Calculated properties

ordered Mg0.5Hg0.5Se in I-42d / SCAN0 / computed Eg (direct) 2.423 eV
Ca2CdO3 in P-3m1 / DFT-PBEsol / computed Eg (direct) 2.737 eV